First-principles data

| formula | symmetry | case | theory | remark | result | experimental value |
|---|---|---|---|---|---|---|
| CaRuPd2Ga4 | R-3m | Hf substituting for Ca, 1 in 4 | r2SCAN meta-GGA | - | a 4.214 Å; length of lattice vector c 26.05 Å; average distance from the dopant site to its 6 nearest neighbors 2.891 Å; ΔV_atom/V_atom -3.752 % | - |
| Sr10Si10O | C2/m, No. 12 | barium dopant on a strontium site (Ba_Sr) (14-fold site), 1 in 20 | r2SCAN meta-GGA | - | a 18.55 Å; b lattice parameter 12.91 Å; length of lattice vector c 4.873 Å; average distance from the dopant site to its 2 nearest neighbors 2.504 Å; ΔV_atom/V_atom 1.105 % | - |
| Fe2Pt5Ge | Pbam, No. 55 | bismuth dopant on a germanium site (Bi_Ge), 1 in 4 | DFT (PBEsol) | - | a 5.463 Å; b lattice parameter 10.95 Å; length of lattice vector c 3.902 Å; average distance from the dopant site to its 12 nearest neighbors 2.834 Å; ΔV_atom/V_atom 2.460 % | - |
| ScIn2AlN4 | P2/m, No. 10 | - | r2SCAN meta-GGA | - | a 5.481 Å; b lattice parameter 3.176 Å; length of lattice vector c 5.486 Å | - |
| EuPdGe3 | I4mm, No. 107 | - | DFT (PBEsol) | - | a 4.428 Å; length of lattice vector c 9.972 Å; crystallographic density D_x 8.091 g/cm^3; average nearest-neighbor distance ⟨d_NN⟩ 2.610 Å; smallest interatomic separation 2.423 Å | a = 4.446, c = 10.153 Å (BaNiSi3 type) |
| La2MnAuN | P4/mmm, No. 123 | cobalt dopant on a manganese site (Co_Mn), 16.7% Co | r2SCAN meta-GGA | doubtful | a 5.288 Å; length of lattice vector c 3.834 Å; average distance from the dopant site to its 2 nearest neighbors 1.822 Å; ΔV_atom/V_atom -1.067 % | - |
| Sb2Te3 | C2/m | - | r2SCAN+D3(BJ) | - | a 7.416 Å; b lattice parameter 4.280 Å; length of lattice vector c 10.61 Å; crystallographic density D_x 6.354 g/cm^3; average nearest-neighbor distance ⟨d_NN⟩ 3.031 Å; average distance from Sb to its 6 nearest neighbors 3.080 Å | Sb2Te3 (R-3m): density 6.44 g/cm³ (298 K) |
| Rb3K2CuSb2 | R-3m | Ba substituting for Rb (next to 3 Cu, 4 K, 4 Rb and 3 Sb), 1 in 12 | r2SCAN meta-GGA | - | a 6.065 Å; length of lattice vector c 28.62 Å; average distance from the dopant site to its 14 nearest neighbors 3.925 Å; ΔV_atom/V_atom 0.629 % | - |
| GeSi9C2 | Pmm2, No. 25 | - | r2SCAN meta-GGA | - | a 3.603 Å; b lattice parameter 3.604 Å; length of lattice vector c 15.30 Å | - |
| BaSr2MgSi2O8 | P-3m1, No. 164 | gallium dopant on a silicon site (Ga_Si), 1 in 6 | r2SCAN meta-GGA | - | a 5.520 Å; length of lattice vector c 7.064 Å; average distance from the dopant site to its 4 nearest neighbors 1.813 Å; ΔV_atom/V_atom 1.569 % | - |
| Ga2Ge2O7 | C2/m, No. 12 | - | HSE06 hybrid DFT | - | a 6.093 Å; b lattice parameter 8.479 Å; length of lattice vector c 4.891 Å; crystallographic density D_x 5.322 g/cm^3; average nearest-neighbor distance ⟨d_NN⟩ 1.783 Å; angle between the a and c axes of the conventional cell 101.6 ° | - |
| Rb2TiF5 | Immm, No. 71 | - | DFT (PBEsol) | - | a 4.015 Å; b lattice parameter 6.305 Å; length of lattice vector c 11.66 Å; crystallographic density D_x 3.531 g/cm^3; average nearest-neighbor distance ⟨d_NN⟩ 2.162 Å; average distance from Ti to its 6 nearest neighbors 1.974 Å | - |